Calculated properties

InGaZnO₄ in the amorphous state, Zn atom (with a share of the trapped electrons; neighbours O at 1.92, 1.96 and 2.01 Å; nearest metal In at 2.63 Å; 2.15 Å from the defect) at an O vacancy holding one H (charge -1; as H on metal; the missing O was bonded to 2 In and 1 Zn; nearest metals In at 1.9 Å, Zn at 2.2 Å, In at 2.2 Å, Ga at 3.3 Å and Ga at 3.6 Å) | HSE06 on r2SCAN geometries (remark: such values missed their lab check; a learned potential made the glass; it may ionize in a larger cell; metals trap two of the electrons, and in HSE06 such forms are almost never as stable as charge +1; includes a lasting rearrangement of the glass) | nuclear quadrupole coupling constant C_Q of ⁶⁷Zn: -16.4 MHz | electric field gradient asymmetry parameter: 0.62